TiNiSi4 (C2/m) by hybrid DFT (HSE06) → electronic DOS in a window of about ±0.4 eV centered on the Fermi energy 0.238 states/eV per atom
NbMo3WAl (#8) by hybrid DFT (HSE06) → calculated band gap 0.0 eV
ordered Cd0.75Hg0.25Se (#31), arsenic dopant on a selenium site (As_Se) (site 1 of 3), on 1 of 16 sublattice sites by SevenNet-l3i5+D3(BJ) (machine-learned potential) → substitution energy 1.4 eV
HfTeHI (#160), 2D form, 1 layer thick by r²SCAN+D3(BJ) (remark: doubtful) → ionisation energy 4.5 eV
TaNbV2O10 (#1), neutral oxygen monovacancy (v_O) (site 1 of 10), pure-element reservoirs, 28-atom supercell by hybrid DFT (HSE06) → E_f 0.7 eV
Sc3C2Sb (#194) by DFT (r2SCAN) → length of lattice vector a 3.358 angstrom, cell parameter along the c axis 20.34 angstrom
CsRbBr2F2 (#63) by DFT (PBEsol) → calculated band gap 2.4 eV
ZrNbGa (P4/nmm) by WC → electronic DOS in a window of about ±0.2 eV centered on the Fermi energy 0.836 states/eV per atom